DFT results

- parallel bilayer of Bi2Se3 on InSe sliding from AbbA BcAbC to AbbA CaBcA stacking, stacking sequence read from the bottom up, capital letters denote anions, lattice-matched by strain: r²SCAN+rVV10 (remark: not checked against measurements) sliding barrier (out of AbbA CaBcA stacking) 22.46 meV per unit cell, sliding barrier per area (out of AbbA CaBcA stacking) 1.564 meV/Å², sliding barrier (out of AbbA BcAbC stacking) 20.27 meV per unit cell, peak interlayer shear stress (out of AbbA CaBcA stacking) 332 MPa
- single gas-phase pair of neutral Na and Hg atoms, lowest-energy state found, with respect to the isolated atoms: scalar-relativistic CCSD(T) (remark: not checked against measurements) interaction energy (1.2 Å apart) 50.35 eV, interaction energy (1.3 Å apart) 33.49 eV, interaction energy (1.4 Å apart) 22.59 eV, interaction energy (1.5 Å apart) 15.49 eV, interaction energy (1.6 Å apart) 10.77 eV, interaction energy (1.8 Å apart) 5.359 eV
- polar orthorhombic (Pca21) Hf0.5Zr0.5O2 with Y on 6.25% of the cation sites and compensating vacancies on 1.56% of the O sites, (111) film at +1% biaxial strain, one quasi-random Hf15Zr15Y2O63 cell, uniform polarization reversal through the tetragonal structure: r²SCAN (remark: the same calculation in r2SCAN+rVV10 missed its lab check; real films switch at far lower fields) intrinsic coercive field from the path's steepest slope (forward) 10.3 MV/cm, intrinsic coercive field from the path's steepest slope (backward) 8.4 MV/cm
- Σ3 (111)[1-10] symmetric tilt grain boundary in bcc Fe: GGA-PBEsol (remark: the same calculation in r2SCAN missed its lab check; a lower structure may exist; the boundary has opposed moments) grain boundary energy 1.898 J/m²
- single Ta adatom on a WSe2 monolayer, not reacted with the substrate: rev-vdW-DF2 (remark: the same calculation in r2SCAN+rVV10 missed its lab check; rests on an intact structure that is metastable against reacting with the surface) binding energy against the free atom (positive if bound) 1.83 eV
- gold dialuminide (Fm-3m, no. 225), interstitial chlorine atom, additional low-lying site, Cl located 1.67 Å from the nearest unrelaxed Al position and adjacent to 2 Al and 2 Au, host Al relaxed away from the lattice sites: r²SCAN Bader charge of Cl -0.92 e, Bader volume of Cl 20.1 Å³
- HfO2, polar orthorhombic phase (Pca21), coherent with the (111) plane of the polar phase at +2% biaxial strain, in its own most stable orientation: r²SCAN+rVV10 volume per cation site 33.88 Å³, mean in-plane stress (positive if tensile) 7.1 GPa
- SiH2 adsorbed on the clean TiN(100) surface, 0.86 intact molecules per nm²: rev-vdW-DF2 shortest bond from adsorbate Si to surface N 1.83 Å
- Al(hfac)(CH3) adsorbed on Cu(111), hfac: hexafluoroacetylacetonate: rev-vdW-DF2 shortest bond from adsorbate Al to surface Cu 2.59 Å, Al-C bond length within the adsorbate 1.96 Å, longest Al-O bond length within the adsorbate 1.88 Å, O-C bond length within the adsorbate 1.28 Å, longest C-C bond length within the adsorbate 1.54 Å, longest C-F bond length within the adsorbate 1.36 Å
- electron-impact ion-pair formation from gas-phase InCl(PH3) giving In(PH3)⁺ and Cl⁻: B2GP-PLYP-D3(BJ)//ωB97X-D3(BJ) (remark: not checked against measurements) thermochemical threshold energy at 0 K 6.09 eV
- hydroxylated monoclinic ZrO2(-111), with 4.5 bridging OH per nm², carrying the product of O-H* + RuCp2 → O-Ru(C5H5)* + CpH, reaction Ru(C5H5)* + H2 → RuH(C5H5)* + H* (with that H on an atom that held the fragment), 1.33 nm² supercell: r²SCAN+rVV10 (remark: not checked against measurements; a lower path may exist; the precursor's own reaction is doubtful) activation barrier (from the adsorbed state) 0.91 eV, transition-state energy (relative to the separated reactants) 0.83 eV
- a-InGaZnO (In:Ga:Zn = 1:3:2), In atom (bonded to 5 O; 2.27 Å from the defect) at an O vacancy (charge +2; the missing O was bonded to 1 In and 2 Ga; nearest metals Ga at 2.3 Å, In at 2.3 Å, Ga at 2.8 Å, Ga at 3.2 Å and Ga at 3.2 Å): r²SCAN (remark: not checked against measurements; a learned potential made the glass; without the cell's charged background, about 0.2 eV higher per unit of positive charge; with the core hole its sign may differ) initial-state In 1s binding-energy shift (relative to its element's mean in the defect-free film) 0.97 eV, initial-state In 1s binding-energy shift (relative to the same atom without the defect) 0.54 eV